compound & symmetry & method & remark & mixing energy relative to Sc2Ge2Se5 and Sc2Ge2S5 in the P-3m1 structure [meV atom⁻¹] \\
\hline
Ge2S2Sc2Se3 & P-3m1, No. 164 & DFT-LDA & doubtful: the cell and its end members may not have kept one structure & 13.47 \\
Ge2S4Sc2Se & P3m1, No. 156 & rVV10 & doubtful: the cell and its end members may not have kept one structure & 16.05 \\